bare ruthenium(0001), reaction [C8H20NSi]* + HfCp(NMe2)3 → NMe2* + [C8H20NSi]Hf(C5H5)(NMe2)2* (HfCp(NMe2)3 = (cyclopentadienyl)tris(dimethylamido)hafnium) at a full inhibitor layer of butyl(dimethylamino)dimethylsilane (bound by SiMe2(nBu)(NMe2) → SiC8H20N* + ½ H2; 1.9 per nm²), cell footprint 1.57 nm², gas pressure set to 10 Pa | transition-state theory on optB88-vdW//r2SCAN+rVV10 (remark: not checked against measurements; from a constrained structure, not a true saddle; with estimated vibrations) | log k (base 10, k in s⁻¹) for the surface reaction from the adsorbed state at 250 °C -17.8
pristine (100) surface of TiN, reaction RuO4 → RuO3* + O* at a full inhibitor layer of diethyl sulfide (bound by Et2S → C2H5S* + C2H5*; 2.2 per nm²), in-plane cell area 1.78 nm² | rev-vdW-DF2//r2SCAN+rVV10 (remark: not checked against measurements; other bonds change too) | reaction energy with the products still adsorbed, referenced to the separated reactants -5.09 eV
bare Cu(111), reaction RuCpEt(CO)2 → Ru(C5H5)Et(CO)* + CO* (RuCpEt(CO)2 = dicarbonyl(cyclopentadienyl)(ethyl)ruthenium) at a full inhibitor layer of aniline (bound by aniline → C6H6N* + ½ H2; 5.4 per nm²), 1.48 nm² cell, gas at 10 Pa | transition-state theory on optB88-vdW//r2SCAN+rVV10 (remark: not checked against measurements; a structure isn't fully relaxed; a surface atom is drawn up, over an unknown barrier; from a constrained structure, not a true saddle; its electronic state is in doubt; the final products' energy is unknown; with estimated vibrations) | log10(net TOF / s⁻¹) at 150 °C, without competing reactions -27.1 | log10(net TOF / s⁻¹) at 250 °C, without competing reactions -22.3 | log10(net TOF / s⁻¹) at 350 °C, without competing reactions -19.0
amorphous HfO2 with 6.7 OH per 100 Å² of surface, tris(cyclopentadienyl)lanthanum adsorbed on a full inhibitor layer of aniline (bound by aniline + OH* → C6H6N* + H2O; 4.2 per nm²), in-plane cell area 1.19 nm² | transition-state theory on optB88-vdW//r2SCAN+rVV10 (remark: not checked against measurements; one patch of a glass that a learned potential made; with estimated vibrations) | activation energy for molecular desorption from the Arrhenius equation at 250 °C 1.02 eV | log10 of the rate coefficient for molecular desorption in s⁻¹ at 150 °C 5.4 | log10 of the rate coefficient for molecular desorption in s⁻¹ at 250 °C 7.8 | log10 of the rate coefficient for molecular desorption in s⁻¹ at 350 °C 9.3
bare tungsten(110), reaction [C6H5N]H* + Ru(EtCp)2 → [C6H5N]Ru(EtCp)* + EtCpH (Ru(EtCp)2 = bis(ethylcyclopentadienyl)ruthenium) at a full inhibitor layer of aniline (bound by aniline → C6H6N* + ½ H2; 2.7 per nm²), cell footprint 1.48 nm², gas pressure set to 10 Pa | transition-state theory on optB88-vdW//r2SCAN+rVV10 (remark: not checked against measurements; an upper limit; with estimated vibrations) | log k (base 10, k in s⁻¹) for the surface reaction from the adsorbed state at 250 °C -15.8
bare molybdenum(110), reaction [O]* + Ru(tmm)(CO)3 → [O]Ru(tmm)(CO)2* + CO (Ru(tmm)(CO)3 = tricarbonyl(trimethylenemethane)ruthenium) at a full inhibitor layer of acetic acid (bound by AcOH → C2H3O* + O* + ½ H2; 3.9 per nm²), less one molecule per cell,, cell footprint 1.54 nm², gas pressure set to 10 Pa | transition-state theory on rev-vdW-DF2//r2SCAN+rVV10 (remark: not checked against measurements; from a constrained structure, not a true saddle; the product can fall back, so it assumes a further step that takes 1 s; the top may be a constrained point on the way into the layer; with estimated vibrations) | log10(net TOF / s⁻¹) at 150 °C, without competing reactions -4.2 | log10(net TOF / s⁻¹) at 250 °C, without competing reactions -6.4 | log10(net TOF / s⁻¹) at 350 °C, without competing reactions -6.1
amorphous SiO2 with 4.1 OH per 100 Å² of surface, reaction O-H* + Al(iBu)3 → O-Al(iBu)2* + isobutane (Al(iBu)3 = triisobutylaluminium) at a full inhibitor layer of (dimethylamino)trimethylsilane (bound by SiMe3(NMe2) + H* → SiC3H9* + C2H7N; 2.8 per nm²), in-plane cell area 1.45 nm² | r2SCAN+rVV10 (remark: one patch of a glass that a learned potential made; the slab has a lower form) | reacting H···C separation at the transition state 1.56 angstrom | reacting Al···O separation at the transition state 1.97 angstrom | reacting O···H separation at the transition state 1.17 angstrom | reacting Al···C separation at the transition state 2.09 angstrom
amorphous Al2O3 with 7.2 OH per 100 Å² of surface, reaction O-H* + MoO2Cl2 → O-MoO2Cl* + HCl at a full inhibitor layer of (dimethylamino)dimethyl(3,3,3-trifluoropropyl)silane (bound by SiMe2(C2H4CF3)(NMe2) + H* → SiC5H10F3* + C2H7N; 1.8 per nm²), less one molecule per cell,, in-plane cell area 1.11 nm² | optB88-vdW//r2SCAN+rVV10 (remark: not checked against measurements; one patch of a glass that a learned potential made; the slab has a lower form) | TS energy relative to separated reactants -0.71 eV | ΔE‡ (from the adsorbed state) 0.81 eV | reaction energy with the products still adsorbed, referenced to the separated reactants -0.99 eV | net reaction energy with reactants and products at infinite separation -0.81 eV
Ge(100)-(2×1), with one H on each dimer atom versus methylated amorphous SiO2 (a model of SiOCH), with 2.8 Si-CH3 and 1.4 OH per nm², initial uptake of bis(ethylcyclopentadienyl)ruthenium with no inhibitor, under 10 Pa of precursor | transition-state theory on optB88-vdW//r2SCAN+rVV10 (no better than guessing on published processes) (remark: r2SCAN+rVV10 missed its lab check on sticking probabilities; first steps on ideal surfaces, not a film's selectivity; one patch of a glass that a learned potential made; the limits are for a further step that takes 1 s or no time; the slab may have a lower form; this approach missed its lab check on selectivity; uptake on SiOCH may be too high) | lower bound on log10 of the uptake rate on hydrogen-terminated germanium relative to SiOCH at 150 °C -3.0 | upper limit on the base-10 logarithm of the ratio of precursor uptake rates on hydrogen-passivated germanium versus SiOCH at 150 °C 0.7
bare Ru(0001) versus amorphous HfO2 with 6.7 OH per nm², initial uptake of methoxo(methyl)bis(methylcyclopentadienyl)hafnium with no inhibitor, precursor at 10 Pa | transition-state theory on r2SCAN+rVV10 (no better than guessing on published processes) (remark: this method missed its lab check on sticking probabilities; first steps on ideal surfaces, not a film's selectivity; one patch of a glass that a learned potential made; this approach missed its lab check on selectivity; uptake on HfO2 may be too low; uptake on Ru(0001) may be too high) | base-10 logarithm of the uptake rate on Ru(0001) relative to HfO2 at 250 °C 2.6 | base-10 logarithm of the uptake rate on Ru(0001) relative to HfO2 at 350 °C 3.3
amorphous Si3N4, surface groups: 4.3 NH2/nm² + 4.3 NH/nm², reaction CCTBA → Co2(CO)5(C6H10)* + CO (CCTBA = dicobalt hexacarbonyl tert-butylacetylene), cell footprint 1.16 nm², gas pressure set to 10 Pa | transition-state theory on rev-vdW-DF2//r2SCAN+rVV10 (remark: this method missed its lab check on sticking probabilities; a lower, reacted state exists; its edge-sharing tetrahedra may be unusually reactive; one patch of a glass that a learned potential made; the adsorbed and transition states count from slightly different forms of the surface; the reference surface relaxed to a lower form; the slab has a lower form) | log10(net TOF / s⁻¹) at 150 °C, without competing reactions -7.6 | log10(net TOF / s⁻¹) at 250 °C, without competing reactions -6.2 | log10(net TOF / s⁻¹) at 350 °C, without competing reactions -5.2 | log10(net TOF / s⁻¹) at 450 °C, without competing reactions -4.5
pair of bare Ru(0001) and, as its reference, amorphous Al2O3 with 7.2 OH/nm², initial uptake of (benzene)(1,3-cyclohexadiene)ruthenium with no inhibitor, under 10 Pa of precursor | transition-state theory on r2SCAN+rVV10 (no better than guessing on published processes) (remark: this method missed its lab check on sticking probabilities; first steps on ideal surfaces, not a film's selectivity; one patch of a glass that a learned potential made; the limits are for a further step that takes 1 s or no time; the slab has a lower form; this approach missed its lab check on selectivity; uptake on Al2O3 may be too low; uptake on Ru(0001) may be too high) | upper limit of log10(R_Ru(0001)/R_Al2O3) for uptake at 150 °C 7.3 | upper limit of log10(R_Ru(0001)/R_Al2O3) for uptake at 250 °C 9.6 | upper limit of log10(R_Ru(0001)/R_Al2O3) for uptake at 350 °C 11.2
bare cobalt(0001), reaction Co(CO)3(NO) → Co(CO)3* + NO*, in-plane cell area 0.84 nm² | RPBE//r2SCAN+rVV10 (remark: r2SCAN+rVV10 missed its lab check on barriers) | ΔE‡ (from the adsorbed state) 0.41 eV | TS energy relative to separated reactants -0.20 eV